Calculated properties

rhombohedral La₂Rh (space group No. 166), (11-20) surface plane, 6.4 Å thick by optPBE-vdW => density of states within about 0.2 eV of the Fermi level 1.142 states/eV per atom
orthorhombic TiTaNi₂Si₂ (space group No. 38) by r2SCAN => density of states within about 0.2 eV of the Fermi level 0.561 states/eV per atom
trigonal Sc₂CuGa₃ (space group No. 156) by r2SCAN+D3(BJ)-ATM => density of states within about 0.2 eV of the Fermi level 0.197 states/eV per atom
Hf6In2N (space group P-3m1), (0001) surface, 10.2 Å film by vdW-DF3-opt2 => density of states within about 0.2 eV of the Fermi level 1.300 states/eV per atom
orthorhombic Zr₃AlN (space group No. 63), (110) surface plane, 6.4 Å thick by r2SCAN+SOC => density of states within about 0.2 eV of the Fermi level 0.955 states/eV per atom
monoclinic Hf₂Se₃ (space group No. 11) by r2SCAN => density of states within about 0.2 eV of the Fermi level 0.205 states/eV per atom
tetragonal Mg₂Au₃Bi (space group No. 123) by PBEsol => density of states within about 0.2 eV of the Fermi level 0.372 states/eV per atom
trigonal Ti₂TaMo₃ (space group No. 156), (11-20) surface plane, 4.5 Å thick by HSEsol => density of states within about 0.2 eV of the Fermi level 1.223 states/eV per atom
V2MoGe6 (space group C222), (001) surface, 6.6 Å film by LDA+SOC => density of states within about 0.2 eV of the Fermi level 1.004 states/eV per atom, largest spin moment on one atom 1.051 μB, largest orbital moment on one atom, in size 0.020 μB
tetragonal Pt₄GaSn (space group No. 123), (101) surface plane, 6.8 Å thick by r2SCAN (remark: doubtful) => density of states within about 0.2 eV of the Fermi level 0.395 states/eV per atom
tetragonal V₈Mo (space group No. 139) by HSE06 => density of states within about 0.2 eV of the Fermi level 1.105 states/eV per atom
cubic NaBa₂RuO₆ (space group No. 225), (110) surface plane, 8.7 Å thick by r2SCAN+rVV10 => density of states within about 0.2 eV of the Fermi level 0.370 states/eV per atom, spin polarisation near the Fermi level 99.58 %, largest spin moment on one atom 0.895 μB
TiNb₃Ga₂, (010) surface slab, slab thickness of about 13 Å, indexed in the ordered cell, Ga atoms nearest the surface replaced with Zn by BEEF-vdW => density of states within about 0.2 eV of the Fermi level 0.839 states/eV per atom
BaIrPtO6 (space group P312), (11-20) surface, 7.9 Å film by optB88-vdW => density of states within about 0.2 eV of the Fermi level 0.570 states/eV per atom, spin polarisation near the Fermi level 17.31 %, largest spin moment on one atom 0.539 μB
hexagonal HfV₆Sn₆ (space group No. 191), (10-11) surface plane, 12.4 Å thick by r2SCAN => density of states within about 0.2 eV of the Fermi level 0.596 states/eV per atom
tetragonal Ca₂Ir₂In (space group No. 127), (100) surface plane, 10.3 Å thick by HSE12s => density of states within about 0.2 eV of the Fermi level 0.374 states/eV per atom
orthorhombic BaPd₅Ga₂ (space group No. 71), (100) surface plane, 9.9 Å thick by WC => density of states within about 0.2 eV of the Fermi level 0.326 states/eV per atom
orthorhombic Hf₃SiC (space group No. 63), (110) surface plane, 13.0 Å thick by PBEsol => density of states within about 0.2 eV of the Fermi level 0.614 states/eV per atom
hexagonal Zr₂PtPdGa₂ (space group No. 187) by optPBE-vdW => density of states within about 0.2 eV of the Fermi level 0.616 states/eV per atom
tetragonal Ti₄RuFe₃ (space group No. 123), (110) surface plane, 10.4 Å thick by mBEEF => density of states within about 0.2 eV of the Fermi level 0.669 states/eV per atom
tetragonal SrCa₃Zn₂ (space group No. 99), (110) surface plane, 7.9 Å thick by HISS (remark: doubtful) => density of states within about 0.2 eV of the Fermi level 0.710 states/eV per atom
trigonal Fe₅Sn (space group No. 164), (10-10) surface plane, 10.6 Å thick by r2SCAN => density of states within about 0.2 eV of the Fermi level 0.563 states/eV per atom, spin polarisation near the Fermi level -43.52 %, largest spin moment on one atom 2.911 μB
monoclinic VSn₂Se₆ (space group No. 12), atomically thin sheet, number of layers: 1 by BEEF-vdW => density of states within about 0.2 eV of the Fermi level 0.471 states/eV per atom, spin polarisation near the Fermi level 80.92 %, largest spin moment on one atom 1.263 μB
hexagonal VFeSb (space group No. 194), (11-20) surface plane, 8.7 Å thick by BEEF-vdW (remark: doubtful) => density of states within about 0.2 eV of the Fermi level 0.965 states/eV per atom, spin polarisation near the Fermi level 17.11 %, largest spin moment on one atom 2.137 μB
orthorhombic LaNi₂Al₅ (space group No. 71) by SG4 => density of states within about 0.2 eV of the Fermi level 0.343 states/eV per atom
monoclinic Sc₈PdCu₂ (space group No. 12), (110) surface plane, 13.4 Å thick by SG4 => density of states within about 0.2 eV of the Fermi level 1.313 states/eV per atom
orthorhombic V₅Al (space group No. 65), (100) surface plane, 4.3 Å thick by HSE12s => density of states within about 0.2 eV of the Fermi level 0.727 states/eV per atom
orthorhombic TaVWSi₆ (space group No. 42), (010) surface plane, 7.9 Å thick by HSE06 => density of states within about 0.2 eV of the Fermi level 0.440 states/eV per atom
L12 NbRh₃, (311) surface plane, 4.6 Å thick by PBEsol => density of states within about 0.2 eV of the Fermi level 1.160 states/eV per atom
Au₂Zn₂Al, (010) surface slab, slab thickness of about 14 Å, indexed in the ordered cell, Au atoms nearest the surface replaced with Cu by r2SCAN (remark: doubtful: the cells may differ in a second way, such as a distortion that only some of them made, so their differences needn't come from the stated change) => density of states within about 0.2 eV of the Fermi level 0.297 states/eV per atom
trigonal La₂Pt₆Zn (space group No. 164) by HSE06 => density of states within about 0.2 eV of the Fermi level 0.251 states/eV per atom
PdCu5Zn6 (space group Cmmm), (010) surface, 11.4 Å film by HSE06 => density of states within about 0.2 eV of the Fermi level 0.312 states/eV per atom